Simulation summary

Q: What does r²SCAN+D4 give for Hg3F2 (Cmce, #64)?
A: The formation energy ΔEcp relative to the most competing phases is 30 meV per atom.

Task: estimate the HSE06 hybrid DFT result for KPt3Si (Cmcm, #63).
Answer: calculated E_gap 0.00 eV

Task: estimate the r2SCAN meta-GGA result for CaMg2MnH8 (P-3m1, #164).
Answer: atomic volume 9.1 Å³ per atom

Task: estimate the r2SCAN meta-GGA result for IrPt3Zn4 (I4/mmm, #139).
Answer: magnetic moment 0.00 μ_B/atom

Task: estimate the HSE06 hybrid DFT result for KNd2NbO6 (C2/m).
Answer: volumetric mass density 5.67 g/cm³ and formation energy ΔEcp relative to the most competing phases -20 meV per atom

Task: estimate the r2SCAN meta-GGA result for Fe4O5 (Cmcm, #63).
Answer: volumetric mass density 5.74 g/cm³, formation energy ΔEcp relative to the most competing phases 91 meV per atom and E_coh 5.16 eV per atom

Q: What does r²SCAN+rVV10 give for Cs2CoO3 (C2/m, #12)?
A: The formation energy per atom is -1.49 eV per atom.

Task: estimate the optB86b-vdW result for TlAgSe (Pnma).
Answer: magnetic moment 0.00 μ_B/atom